First-principles data

crystal  space group  method  E_f [eV/atom]
Sc2 W7  I4/mmm, #139  r2SCAN+rVV10  0.1
GaAl2Sb3  I-4m2  DFT (r2SCAN)  -0.3
Mg5 O28 Si8 Sr7  P1, #1  DFT (r2SCAN)  -3.2
Ca4Ga6O12(O2)  R3m  hybrid DFT (HSE06)  -2.3